r2SCAN predicts that LaPdTl [P-62m, no. 189] has a Drude plasma frequency in the a direction of 2.8 eV and a Drude plasma energy ħω_p in the c direction of 4.0 eV.
r2SCAN predicts that NbNiIn [F-43m, no. 216] (at 300 K) has a lattice thermal conductivity of 15 W m-1 K-1, an isotope-pure lattice thermal conductivity (LTC) of 16 W m-1 K-1, a phonon thermal conductivity κph in grains of size 100 nm of 9.1 W m-1 K-1, a phononic thermal diffusivity of 7.0 mm²/s, an isochoric heat capacity Cv of 2.19 MJ/(m³ K) and a heat-capacity-weighted anharmonic linewidth-to-frequency ratio in percent of 0.75.
HSE06 gives NdPdAs [P63/mmc, no. 194] an intrinsic S at room temperature (DOS scattering model) of 112 μV K⁻¹, an intrinsic S at T = 600 K (DOS scattering model) of 110 μV K⁻¹ and an intrinsic S at T = 900 K (DOS scattering model) of 87 μV K⁻¹.
r2SCAN+rVV10 and r2SCAN gives gallium sesquisulfide [I41md, no. 109] a strongest IR peak position of 275 cm⁻¹, an intensity of the strongest IR band of 546 km/mol, a summed IR intensity ΣI_IR of 1379 km/mol and a highest polar longitudinal optical phonon frequency of 414 cm⁻¹. Experimentally, Ga2S3 (γ, F-43m) has a zone-centre LO phonon of 10.8 THz (298 K, infrared reflectivity).
r2SCAN predicts that Bi2MgS4 [C2/m, no. 12] (at 300 K) has a cutoff frequency for 50% of the phonon heat transport in 100 nm grains of 44 cm⁻¹ and a cutoff frequency for 90% of the phonon heat transport in 100 nm grains of 164 cm⁻¹.
r2SCAN predicts that Ti3TaN4 [Pm-3m, no. 221] (at 300 K) has a 50% quantile of the κL-weighted phonon frequency distribution of 98 cm⁻¹ and a 90% quantile of the κL-weighted phonon frequency distribution of 236 cm⁻¹.
r2SCAN+U gives BiCrTeO6 [P-31c, no. 163] a dν/dP of the highest-wavenumber mode of 4.7 cm-1/GPa, a Grueneisen coefficient of the highest-lying vibrational mode of 0.97, a lowest Grüneisen parameter among modes from 50 cm-1 upward of -0.78 and a bulk modulus of 147 GPa.
r2SCAN and HSE06 predicts that La2Cu(SeO3)4 [P21/c, no. 14] has a static εr of 9.
r2SCAN + SOC predicts that electrons in Ge4TeSe3 [R3m] (remark: The undoped crystal's own electrons and holes change the coefficient by 10 μV/K or more up to 10¹⁸ per cm³ at 300 K, up to 10¹⁹ at 600 K and up to 10²⁰ at 900 K, and the second set's often at heavier doping and lower temperature too. Those values hang on the gap, and on giving electrons and holes the same relaxation time. r2SCAN usually makes a gap too narrow. HSE06 gives these bands a gap of 0.21 eV) has a Seebeck coefficient (1e+18 cm⁻³ doping, 900 K) of -8 μV K⁻¹, a Seebeck coefficient (1e+19 cm⁻³ doping, 900 K) of -50 μV K⁻¹, a Seebeck coefficient (1e+20 cm⁻³ doping, 900 K) of -171 μV K⁻¹ and a Seebeck coefficient (1e+21 cm⁻³ doping, 900 K) of -97 μV K⁻¹.
r2SCAN gives CaY4Si3O13 [P63] (remark: without LO-TO splitting) a maximum zone-center phonon frequency (no LO-TO splitting) of 1050 cm⁻¹.
r2SCAN+U predicts that La3YFe4O12 [Pm, no. 6] has a root-mean-square displacement of La along one axis at 0 K of 0.033 angstrom, a root-mean-square displacement of Y along one axis at 0 K of 0.038 angstrom, a root-mean-square displacement of Fe along one axis at 0 K of 0.038 angstrom and a root-mean-square displacement of O along one axis at 0 K of 0.057 angstrom.
HSE06 + SOC predicts that electron carriers in CdAl4As4Se [R3m, no. 160] has a (S²σ/τ)_max at room temperature of 9.0 ×10¹⁰ W/(m K² s), a (S²σ/τ)_max at T = 600 K of 24 ×10¹⁰ W/(m K² s) and a (S²σ/τ)_max at T = 900 K of 41 ×10¹⁰ W/(m K² s).
r2SCAN+U and HSE06 gives WSi2O6 [C2/c, no. 15] a strongest IR peak position of 797 cm⁻¹, an intensity of the strongest IR band of 1613 km/mol, a summed IR intensity ΣI_IR of 8834 km/mol and a highest polar longitudinal optical phonon frequency of 1217 cm⁻¹.
r2SCAN+U predicts that LTT Pr2NiO4 has a root-mean-square displacement of Pr along one axis at 0 K of 0.033 angstrom, a root-mean-square displacement of Ni along one axis at 0 K of 0.038 angstrom and a root-mean-square displacement of O along one axis at 0 K of 0.059 angstrom.
HSE06 + SOC gives electron carriers in Sr5CaSe6 [C2/m, no. 12] a Seebeck coefficient (1e+18 cm⁻³ doping, 900 K) of -627 μV K⁻¹, a Seebeck coefficient (1e+19 cm⁻³ doping, 900 K) of -429 μV K⁻¹, a Seebeck coefficient (1e+20 cm⁻³ doping, 900 K) of -236 μV K⁻¹ and a Seebeck coefficient (1e+21 cm⁻³ doping, 900 K) of -79 μV K⁻¹.
r2SCAN+U and HSE06 predicts that MnGaTaO6 [P42nm, no. 102] has an effective e33 along the optimum direction of 0.42 C m⁻², a largest longitudinal piezoelectric modulus d of 1.4 pC/N, a maximum piezoelectric strain constant in shear of 3.2 pC/N, an absolute value of the hydrostatic piezoelectric charge coefficient of 1.0 pC/N, an effective g33 along the optimum direction of 6.7 mV m/N and a square of the maximum thickness-mode electromechanical coupling factor of 0.2 %.